Q: What does HSE give for F(i) in cubic In2O3 (defect charge of -1)?
A: The d_F–In (3 nearest In) is 2.22 angstrom, the harmonic fluorine–indium stretch constant for the 3 closest indium atoms is 3.1 eV/Å², the d_F–O (3 nearest O) is 2.44 angstrom, the harmonic fluorine–oxygen stretch constant for the 3 closest oxygen atoms is 4.7 eV/Å², the interatomic distance r(F–In) to the 4th closest In atom is 2.46 angstrom and the k_stretch(F–In) for the 4th nearest In is -0.4 eV/Å².

Q: What does GGA-PBEsol give for F(N) in wurtzite InN in No. 186 (defect charge of +2)?
A: The d_F–In (3 nearest In) is 2.39 angstrom and the interatomic distance r(F–In) to the 4th closest In atom is 2.45 angstrom.

Q: What does r²SCAN give for F on P's site in zinc-blende InP in F-43m (charge +2, F relaxed off the site)?
A: The F–In distance for the 2 nearest In atoms among the neighbors of F and of its initial site is 2.27 angstrom, the fluorine–indium separation (3rd closest In atom neighbouring F or its initial position) is 3.43 angstrom and the d(F–In) for the 4th closest In atom among the neighbours of F and of its initial site is 3.56 angstrom.